formula	symmetry	theory	remark	formation energy per atom [eV atom⁻¹]
YCuNiP2	I-4m2	BLYP	-	-0.69
Y4MgZn	P4/mmm	DFT (LDA)	-	-0.13
Zr2S3Te	Pm	HSE06+D3(BJ)	-	-1.64
RbLiHgF6	P312	r²SCAN+SOC	-	-1.93
ordered Rb0.75K0.25H	Pm-3m	DFT-PBEsol	-	-0.19
Cd2Mg3SSe4	R3m	DFT (r2SCAN)	-	-1.20
Si5Ge	I-4m2	PET-MAD-S 1.6 (machine-learned potential)	-	0.00
Ti8CuAgZn2	I4/mmm	hybrid DFT (HSE06)	-	-0.11
Al3PAs2	Cmc21	DFT (LDA)	doubtful: it includes the strain energy of another functional's geometry	-0.50
Y4Co4SiGe3	I4mm	DFT (LDA)	doubtful: it includes the strain energy of another functional's geometry	-0.77
CsBrF2	R-3m	DFT (r2SCAN)	-	-1.95
MgCdSi2Sb3As	P1	DFT-PBEsol	-	-0.01